Simulation summary

## CaTaIr2Al [I-4m2]
r2SCAN meta-GGA results
elastic constant (C11): 181 GPa
elastic constant (C12): 124 GPa
elastic constant (C13): 124 GPa
elastic constant (C33): 234 GPa
elastic constant (C44): 32.3 GPa
elastic constant (C66): 65.1 GPa